## reaction Mo((CH3)3CN)2(N(CH3)2)N* → Mo((CH3)3CN)2N* + N(CH3)2* on Mo/N-terminated β-Mo2N(001)
rev-vdW-DF2 results
remark: the program warned about an electronic state
TS Mo···N distance (bond cleavage): 3.43 Å
imaginary frequency of the transition state (magnitude, rigid slab): 121 cm⁻¹
total net Bader charge of the adsorbed species in the TS geometry: -1.85 e
zero-point vibrational energy correction to the forward reaction barrier: -0.05 eV